{"formula": "O5 Ti1 W1", "sg": "Amm2", "xc": "DFT-LDA", "frequency of the lowest Γ-point optical mode (negative values denote imaginary frequencies) [1/cm]": -266.4}
{"formula": "Al1 Au1 O6 Ti2", "sg": "Pmm2", "case": "under an applied pressure of 10 GPa", "xc": "DFT (PBE)", "remark": "doubtful", "hole effective mass (harmonic mean over directions) [m₀]": 2.155}
{"formula": "Hf1 Si4 Ti3", "sg": "Pmn21", "case": "-1% (001) biaxial strain", "xc": "PET-MAD-S 1.6 (machine-learned potential)", "volume per atom [Å^3/atom]": 15.1}
{"formula": "CuPt-ordered In2AsSb", "xc": "DFT-LDA", "volume per atom [Å^3/atom]": 30.7}